First-principles data

crystal	symmetry	system	method	remark	result
Nb2CoIrPt8	P-4m2	-	r2SCAN meta-GGA	doubtful: two programs disagree under PBEsol	net magnetization 0.18 μ_B/atom
MnNiSeS3	Cm	-	r²SCAN+rVV10	-	near-Fermi-level density of states (DOS, window half-width ≈ 0.2 eV) 0.348 states/eV per atom; degree of spin polarisation around EF -39.70 %; largest on-site spin moment 2.982 μB
Fe5Co	P2/m	-	DFT (PBEsol)	-	near-Fermi-level density of states (DOS, window half-width ≈ 0.2 eV) 0.834 states/eV per atom; degree of spin polarisation around EF 23.60 %; largest on-site spin moment 2.381 μB
α-NbO2	-	(001)-plane biaxial strain: -0.5%	HSE06 hybrid DFT	-	strain perpendicular to the (001) plane 0.474 %
CrNiF6	R-3	-	SCAN+rVV10	doubtful: it includes the strain energy of another functional's geometry	formation enthalpy -2.61 eV atom⁻¹
Al2InAs3	Cmc21	uniaxial strain ε = +1.5% along [001]	HSE06 hybrid DFT	-	average volume per atom 24.8 A^3/atom
CsBe4Sb3	P4/mmm	in the CsBe4As3 lattice	DFT-LDA	-	near-Fermi-level density of states (DOS, window half-width ≈ 0.2 eV) 0.083 states/eV per atom
Ti2Cu7	C2/m	-	DFT (PBEsol)	-	average volume per atom 12.5 A^3/atom